Computed values

We ran DFT (r2SCAN) on AgSmSi (P-62m) and found that its lightness in the CIE L*a*b* color space is 75, its colour parameter a* is 0.00, its yellowness (b*) is -3 and its chroma in the CIE L*a*b* colour space is 3.